Within PBEsol on r2SCAN+rVV10 geometries, a free-standing (100) film of 6 cation layers cut from polar orthorhombic (Pca21) ZrO2 (polar axis c, 1×2 cell, bare, doped with 1 Ge for Zr per 51 Å² cell, dopants in the outermost cation layer) (remark: the same calculation in r2SCAN+rVV10 missed its lab check; includes the doped film's leaving its phase with the dopants in the middle) is found to have a segregation energy from the film's middle (negative if favorable) of -0.175 eV per Ge.